Computed values

With rev-vdW-DF2, we obtain for an ordered monolayer of the phosphonic acid C12H11O3P (R-PO(OH)2 → RPO3H* + ½ H2, R = biphenyl-4-yl) on clean W(110) single-crystal surface (packing density 3.54 molecules/nm², 1 per supercell) (remark: this kind of calculation missed its lab check; such changes were mostly too negative) a Φ_coated − Φ_uncoated of -2.17 eV.
With ωB97X-D3(BJ), we obtain for the gas-phase reaction SiCl3(CH2CH2CH3) + cyclo[NHSiH2NHSiH2] → SiCl2(CH2CH2CH3)(cyclo[NSiH2NHSiH2]) + HCl (second reactant: a molecular model of a silazane ring of two Si; surface modeled: silicon nitride) a length of the first reactant's silicon–chlorine bond undergoing reaction of 2.04 Å, a Mayer bond order of the reacting Si-Cl bond in the first reactant of 1.20 and a Hirshfeld partial charge on the Si atom of the first reactant of 0.36 e.